DFT results

| crystal | space group | theory | result |
|---|---|---|---|
| samarium gold germanide SmAuGe | No. 186 | r2SCAN | plasma frequency 1.61 eV; rms Fermi velocity ⟨v_F²⟩^(1/2) 2.92 ×10⁵ m/s; λ × ρ0 80.1 ×10⁻¹⁶ Ω m²; minimum unscreened plasma frequency 1.14 eV; maximum plasma frequency 1.80 eV; best-axis ρλ 67.5 ×10⁻¹⁶ Ω m² |
| Sm2MgGe2 | P4/mbm | r2SCAN | plasma frequency 2.48 eV; rms Fermi velocity ⟨v_F²⟩^(1/2) 4.38 ×10⁵ m/s; λ × ρ0 36.8 ×10⁻¹⁶ Ω m²; minimum unscreened plasma frequency 2.17 eV; maximum plasma frequency 2.99 eV; best-axis ρλ 25.1 ×10⁻¹⁶ Ω m² |
| LaCo3Cu2 intermetallic | No. 191 | r2SCAN | plasma frequency 2.71 eV; rms Fermi velocity ⟨v_F²⟩^(1/2) 3.45 ×10⁵ m/s; λ × ρ0 24.7 ×10⁻¹⁶ Ω m²; minimum unscreened plasma frequency 2.47 eV; maximum plasma frequency 3.13 eV; best-axis ρλ 17.7 ×10⁻¹⁶ Ω m² |
| Y2RuIrGa intermetallic | No. 44 | r2SCAN | plasma frequency 3.59 eV; rms Fermi velocity ⟨v_F²⟩^(1/2) 4.43 ×10⁵ m/s; λ × ρ0 17.8 ×10⁻¹⁶ Ω m²; minimum unscreened plasma frequency 2.91 eV; maximum plasma frequency 4.60 eV; best-axis ρλ 11.1 ×10⁻¹⁶ Ω m² |
| CaIn5O8 | F-43m | r2SCAN | plasma frequency 2.66 eV; rms Fermi velocity ⟨v_F²⟩^(1/2) 6.38 ×10⁵ m/s; λ × ρ0 46.0 ×10⁻¹⁶ Ω m² |
| Ta5Al2Sn intermetallic | No. 69 | r2SCAN | plasma frequency 2.88 eV; rms Fermi velocity ⟨v_F²⟩^(1/2) 2.92 ×10⁵ m/s; λ × ρ0 18.6 ×10⁻¹⁶ Ω m²; minimum unscreened plasma frequency 2.47 eV; maximum plasma frequency 3.48 eV; best-axis ρλ 14.6 ×10⁻¹⁶ Ω m² |
| calcium rhenium nitride Ca2ReN3 | No. 15 | r2SCAN | plasma frequency 1.00 eV; rms Fermi velocity ⟨v_F²⟩^(1/2) 2.42 ×10⁵ m/s; λ × ρ0 132 ×10⁻¹⁶ Ω m²; minimum unscreened plasma frequency 0.70 eV; maximum plasma frequency 1.41 eV; best-axis ρλ 76.7 ×10⁻¹⁶ Ω m² |
| iron silicide FeSi | No. 12 | r2SCAN | plasma frequency 2.13 eV; rms Fermi velocity ⟨v_F²⟩^(1/2) 2.42 ×10⁵ m/s; λ × ρ0 29.1 ×10⁻¹⁶ Ω m²; minimum unscreened plasma frequency 1.15 eV; maximum plasma frequency 2.99 eV; best-axis ρλ 16.6 ×10⁻¹⁶ Ω m² |
| CaRhPtGa2 intermetallic | No. 119 | r2SCAN | plasma frequency 4.72 eV; rms Fermi velocity ⟨v_F²⟩^(1/2) 6.48 ×10⁵ m/s; λ × ρ0 14.9 ×10⁻¹⁶ Ω m²; minimum unscreened plasma frequency 4.27 eV; maximum plasma frequency 5.50 eV; best-axis ρλ 11.7 ×10⁻¹⁶ Ω m² |
| Ti2TaPt3 | Imma | r2SCAN | plasma frequency 5.12 eV; rms Fermi velocity ⟨v_F²⟩^(1/2) 5.04 ×10⁵ m/s; λ × ρ0 10.3 ×10⁻¹⁶ Ω m²; minimum unscreened plasma frequency 4.37 eV; maximum plasma frequency 6.01 eV; best-axis ρλ 8.05 ×10⁻¹⁶ Ω m² |
| HfTi2Rh | Immm | r2SCAN | plasma frequency 3.69 eV; rms Fermi velocity ⟨v_F²⟩^(1/2) 3.38 ×10⁵ m/s; λ × ρ0 13.4 ×10⁻¹⁶ Ω m²; minimum unscreened plasma frequency 2.46 eV; maximum plasma frequency 4.67 eV; best-axis ρλ 8.48 ×10⁻¹⁶ Ω m² |
| HfTi2Ni4As4 | Pm | r2SCAN | plasma frequency 1.16 eV; rms Fermi velocity ⟨v_F²⟩^(1/2) 1.95 ×10⁵ m/s; λ × ρ0 77.1 ×10⁻¹⁶ Ω m²; minimum unscreened plasma frequency 1.01 eV; maximum plasma frequency 1.28 eV; best-axis ρλ 65.9 ×10⁻¹⁶ Ω m² |
| Ba7In10 intermetallic | No. 166 | r2SCAN | plasma frequency 1.65 eV; rms Fermi velocity ⟨v_F²⟩^(1/2) 2.97 ×10⁵ m/s; λ × ρ0 58.0 ×10⁻¹⁶ Ω m²; minimum unscreened plasma frequency 1.39 eV; maximum plasma frequency 1.77 eV; best-axis ρλ 51.4 ×10⁻¹⁶ Ω m² |
| barium rhodium palladium germanide Ba2RhPd3Ge4 | No. 115 | r2SCAN | plasma frequency 4.36 eV; rms Fermi velocity ⟨v_F²⟩^(1/2) 5.16 ×10⁵ m/s; λ × ρ0 14.3 ×10⁻¹⁶ Ω m²; minimum unscreened plasma frequency 2.56 eV; maximum plasma frequency 5.02 eV; best-axis ρλ 10.6 ×10⁻¹⁶ Ω m² |
| Sc2MgAl intermetallic | No. 123 | r2SCAN | plasma frequency 3.39 eV; rms Fermi velocity ⟨v_F²⟩^(1/2) 4.04 ×10⁵ m/s; λ × ρ0 18.5 ×10⁻¹⁶ Ω m²; minimum unscreened plasma frequency 3.37 eV; maximum plasma frequency 3.39 eV; best-axis ρλ 17.9 ×10⁻¹⁶ Ω m² |
| BaNiRuP2 | I-4m2 | r2SCAN | plasma frequency 3.94 eV; rms Fermi velocity ⟨v_F²⟩^(1/2) 4.31 ×10⁵ m/s; λ × ρ0 14.8 ×10⁻¹⁶ Ω m²; minimum unscreened plasma frequency 2.88 eV; maximum plasma frequency 4.38 eV; best-axis ρλ 11.9 ×10⁻¹⁶ Ω m² |
| barium platinum gallium antimonide Ba2Pt4Ga3Sb | No. 115 | r2SCAN | plasma frequency 3.96 eV; rms Fermi velocity ⟨v_F²⟩^(1/2) 5.97 ×10⁵ m/s; λ × ρ0 20.0 ×10⁻¹⁶ Ω m²; minimum unscreened plasma frequency 2.18 eV; maximum plasma frequency 4.60 eV; best-axis ρλ 15.1 ×10⁻¹⁶ Ω m² |
| La6CoRh2 intermetallic | No. 14 | r2SCAN | plasma frequency 1.96 eV; rms Fermi velocity ⟨v_F²⟩^(1/2) 2.01 ×10⁵ m/s; λ × ρ0 28.0 ×10⁻¹⁶ Ω m²; minimum unscreened plasma frequency 1.89 eV; maximum plasma frequency 1.99 eV; best-axis ρλ 26.9 ×10⁻¹⁶ Ω m² |
| CaPd4Ga8 intermetallic | No. 139 | r2SCAN | plasma frequency 4.70 eV; rms Fermi velocity ⟨v_F²⟩^(1/2) 6.73 ×10⁵ m/s; λ × ρ0 15.9 ×10⁻¹⁶ Ω m²; minimum unscreened plasma frequency 3.90 eV; maximum plasma frequency 5.05 eV; best-axis ρλ 14.0 ×10⁻¹⁶ Ω m² |
| strontium indium oxide Sr3InO | No. 15 | r2SCAN+rVV10 | plasma frequency 2.47 eV; rms Fermi velocity ⟨v_F²⟩^(1/2) 4.84 ×10⁵ m/s; λ × ρ0 42.2 ×10⁻¹⁶ Ω m²; minimum unscreened plasma frequency 0.81 eV; maximum plasma frequency 3.52 eV; best-axis ρλ 23.3 ×10⁻¹⁶ Ω m² |
| La2Pd2Zn intermetallic | No. 127 | r2SCAN | plasma frequency 3.57 eV; rms Fermi velocity ⟨v_F²⟩^(1/2) 4.46 ×10⁵ m/s; λ × ρ0 18.3 ×10⁻¹⁶ Ω m²; minimum unscreened plasma frequency 3.41 eV; maximum plasma frequency 3.86 eV; best-axis ρλ 14.3 ×10⁻¹⁶ Ω m² |
| La2RuCu | Fm-3m | r2SCAN | plasma frequency 4.72 eV; rms Fermi velocity ⟨v_F²⟩^(1/2) 5.57 ×10⁵ m/s; λ × ρ0 12.6 ×10⁻¹⁶ Ω m² |
| NaTcRhP2 | I-4m2 | r2SCAN | plasma frequency 3.45 eV; rms Fermi velocity ⟨v_F²⟩^(1/2) 3.62 ×10⁵ m/s; λ × ρ0 16.3 ×10⁻¹⁶ Ω m²; minimum unscreened plasma frequency 3.43 eV; maximum plasma frequency 3.46 eV; best-axis ρλ 16.1 ×10⁻¹⁶ Ω m² |
| magnesium cobalt gallium boride Mg2Co5GaB2 | No. 127 | r2SCAN | plasma frequency 3.44 eV; rms Fermi velocity ⟨v_F²⟩^(1/2) 3.42 ×10⁵ m/s; λ × ρ0 15.3 ×10⁻¹⁶ Ω m²; minimum unscreened plasma frequency 2.71 eV; maximum plasma frequency 4.57 eV; best-axis ρλ 9.21 ×10⁻¹⁶ Ω m² |